DFT results

| Formula | Symmetry | Theory | Result |
|---|---|---|---|
| Ni4ZnO5 | Immm, orthorhombic | hybrid DFT (HSE06) | calculated smallest valence-to-conduction band separation at the same k-point 3.85 eV |
| Be3Cd4Si3O12Se | P-43n, cubic | DFT (r2SCAN) | formation energy per atom -2.42 eV atom⁻¹ |
| PtPd2Mg3Y3 | P-62m, hexagonal | DFT (r2SCAN) | 4d-projected local density of states at the Fermi level per eV per yttrium atom 1.25; 4d-projected local density of states at the Fermi level per eV per palladium atom 0.13; 5d-projected local density of states at the Fermi level per eV per platinum atom 0.18 |
| LiK3Rb4Br8 | R-3m, rhombohedral | r2SCAN+rVV10 shifted to the HSE06 gap | long-wavelength limit of the optical refractive index n∞ 1.63; ε∞ 2.65; n(589 nm) 1.65; zero-frequency electronic birefringence Δn(0) 0.002; refractive-index anisotropy at 589 nm 0.002; νd 37 |
| Sc2AgAl | P4/mmm | DFT (r2SCAN) | bulk elastic modulus 84 GPa |
| Ga3Pt4ScLa2 | P-4m2, tetragonal | DFT (r2SCAN) | ε″ (interband, 3 eV) 9.9; ε″ (interband, 5 eV) 8.5 |
| Ga4Pd3RhY2 | P-4m2, tetragonal | DFT (r2SCAN) | atomic volume 18.1 Å³/atom |
| ScMgTl2 | P4/mmm | DFT (r2SCAN) | density of states at the Fermi level 0.35 per eV per atom |